Task: estimate the HISS result for a Cu dopant on a Si site in Si$_2$N$_2$O (disilicon dinitride oxide) [Cmc2$_1$, orthorhombic] (total magnetic moment 1 μB for q = -2 and 0 μB for q = -3) (remark: such values missed their lab check).
Answer: relaxation energy (charge -2, from the geometry of charge -3) 0.87 eV, Huang Rhys factor (charge -2, from the geometry of charge -3) 18, effective phonon energy (charge -2, along the -2/-3 configuration coordinate) 40 meV, relaxation energy (charge -3, from the geometry of charge -2) 0.77 eV, Huang Rhys factor (charge -3, from the geometry of charge -2) 17 and effective phonon energy (charge -3, along the -2/-3 configuration coordinate) 35 meV

Q: What does r2SCAN give for an O atom (bonded to 2 Ga; 2.67 Å from the defect) at interstitial H (charge -1; as a hydroxyl; nearest metals Ga at 2.3 Å, Ga at 2.3 Å, Ga at 2.4 Å, Ga at 2.5 Å and Ga at 2.9 Å) in am-Ga$_2$O$_3$ (remark: not checked against measurements; a learned potential made the glass; metals trap two of the electrons; includes a lasting rearrangement of the glass; without the cell's charged background, about 0.2 eV higher per unit of positive charge; with the core hole its sign may differ)?
A: The initial-state O 1s binding-energy shift (relative to its element's mean in the defect-free film) is -0.24 eV and the initial-state O 1s binding-energy shift (relative to the same atom without the defect) is 0.12 eV.

Q: What does r2SCAN give for vacancy-mediated In diffusion in TaSi$_2$ (tantalum disilicide) [P6$_2$22, hexagonal] (substitutional on the Si site, paired with V_Si) (remark: not checked against measurements)?
A: The solute-vacancy binding energy (positive if they attract) is 0.24 eV.

Q: What does HSE06-D3(BJ)//r2SCAN+rVV10 with a ωB97M-V cluster correction give for the reaction SiF4(g) → SiF3* + F* (dissociative adsorption) at two bonded surface atoms (bare Ge and bare Ge) on otherwise H-covered Ge(110) (1.36 nm² cell) (remark: not checked against measurements)?
A: The adsorption energy before reaction (negative if bound) is -0.28 eV and the reaction energy (from the separated reactants to the product) is -0.61 eV.

Q: What does HSE06 ΔSCF on r2SCAN geometries give for a Ga atom (with a share of the trapped electrons; neighbours O at 1.94, 1.94, 1.95 and 2.22 Å; nearest metal Ga at 2.42 Å; 1.72 Å from the defect) at an O vacancy (charge 0; the missing O was bonded to 3 Ga; nearest metals Ga at 1.2 Å, Ga at 1.7 Å, Ga at 3.0 Å, Zn at 3.1 Å and Ga at 3.5 Å) in In-Ga-Zn oxide (amorphous, 1:4:1 metal atomic ratio) (remark: not checked against measurements; a learned potential made the glass)?
A: The core-level Ga 2p binding-energy shift (relative to its element's mean in the defect-free film) is -0.74 eV.

Task: estimate the PBE0-D3(BJ)/SMD//B3LYP-D4 result for Ge-O bond breaking by H2O in the water-solvated GeH(SiH$_3$)$_2$-OH cluster model of SiGe (associative route in pure H₂O, 3 explicit waters in addition to the reactants) (remark: this method missed its lab check).
Answer: Gibbs energy barrier at 25 °C (largest rise from the reactants or any minimum reached first) 100.5 kJ/mol and log10 of the Eyring rate per bond in s⁻¹ (25 °C, in pure water) -4.8

Task: estimate the r2SCAN+rVV10 result for the reaction CH3(g) + H* → CH4(g) (abstraction by a radical) at a surface In atom on H-covered InN(0001) (H on three top atoms in four, 1.30 nm² cell) (remark: not checked against measurements; its electronic state is in doubt).
Answer: reaction energy (from the separated reactants to the separated products) -2.15 eV, reaction energy (from the separated reactants to the adsorbed products, before desorption) -2.47 eV and desorption energy of the gaseous product 0.32 eV

Q: What does DD-r2SCAN give for interstitial Rh in monoclinic HfO2 [P21/c] (in its lowest form at each charge) (remark: not checked against measurements)?
A: The relaxation volume (charge +1, Fermi level at the valence band top) is 10.2 Å³, the relaxation volume (charge +1, Fermi level at the conduction band bottom) is 11.4 Å³, the slope of the formation energy with tensile biaxial strain in the (001) plane (charge +1, Fermi level at the valence band top) is -219 meV/% and the slope of the formation energy with tensile strain under uniaxial stress along [100] (charge +1, Fermi level at the valence band top) is -124 meV/%.

Task: estimate the HISS result for interstitial O near the interface of SiO2 on Si(111) (0.6 Å into the Si from interface 1, bonded to 2 Si at charge 0, bonded to 2 Si at charge -2) (remark: one site in one model; its rebonding leaves an atom further out short of a bond; its depth differs with its charge; the same calculation in HSE06 missed its lab check).
Answer: effective correlation energy U (charge -1) -2.60 eV

Task: estimate the PBE0-D3(BJ)/SMD//B3LYP-D4 result for the oxidation of the Ge–Ge bond in the germanium cluster model Ge(GeH$_3$)$_2$(OH)–GeH$_3$ by ClO⁻ in aqueous solution (oxidation in a single elementary step, 1 molar etchant, 3 more waters included explicitly) (remark: this method missed its lab check; only the oxidant's O transfer was searched, and its Cl transfer may be much faster; ωB97M-V's barriers for Ge and SiGe are far above those from measured etch rates).
Answer: Gibbs energy barrier at 25 °C (largest rise from the reactants or any minimum reached first) 81.4 kJ/mol and log10 of the Eyring rate per bond in s⁻¹ (25 °C, 1 mol/L of etchant) -1.5

Task: estimate the HSE06 result for interstitial Co in alpha-aluminum(III) oxide (charge +1, spin 1, about S6 symmetry, nucleus: Al with 6 O at 1.84 to 1.97 Å, 3.68 Å from the atom with the most spin, mean of 6 alike) (remark: the sign means little, as η is near 1).
Answer: quadrupole coupling eQVzz/h of ²⁷Al -2.24 MHz and field-gradient asymmetry η 0.98

Q: What does LC-ωPBE-D3(BJ)/SMD//B3LYP-D4 give for the Ti–O bond-breaking reaction between HF$_2$⁻ and TiF$_3$-OSi(OH)$_3$ (titanium silicate in the cluster approximation) under aqueous conditions (3 additional explicit waters, etchant concentration 1 mol/L, via initial coordination of the entering group to the metal) (remark: this method missed its lab check; includes the metal's uptake of water; the metal may hold too few waters; forms with a further bridge, which can be much lower, were left out)?
A: The Gibbs energy of the fourth transition state relative to the separated reactants (Ti-O breaks, 25 °C) is -44.5 kJ/mol and the Gibbs energy of the product complex relative to the separated reactants (25 °C) is -75.1 kJ/mol.